Calculated properties

## Sr2HgAs2 in Cmc21, no. 36
AMSET without the carriers' screening of phonons (r2SCAN's bands fitted to HSE06's, with spin-orbit coupling) results
polar optical phonon (POP) fraction of intrinsic hole scattering at 600 K: 96 %
AMSET peak σS² along the most favorable axis divided by σS² along the least favorable axis at equal p-type doping and 600 K: 2.2
p-type PF_max (AMSET, best axis, 600 K): 11.6 μW/(cm K²)
AMSET-predicted p-type electrical conductivity at a carrier density of 10¹⁹ cm⁻³ and T = 600 K: 34 S/cm
μh (p = 10¹⁹ cm⁻³, 600 K, AMSET): 21 cm2/V·s

## Cu2MgGeTe4 in I-42m
AMSET without the carriers' screening of phonons (r2SCAN's bands fitted to HSE06's, with spin-orbit coupling) results
polar optical phonon (POP) fraction of intrinsic hole scattering at 600 K: 86 %
AMSET peak σS² along the most favorable axis divided by σS² along the least favorable axis at equal p-type doping and 600 K: 1.0
p-type PF_max (AMSET, best axis, 600 K): 34.9 μW/(cm K²)
AMSET-predicted p-type electrical conductivity at a carrier density of 10¹⁹ cm⁻³ and T = 600 K: 156 S/cm
μh (p = 10¹⁹ cm⁻³, 600 K, AMSET): 97 cm2/V·s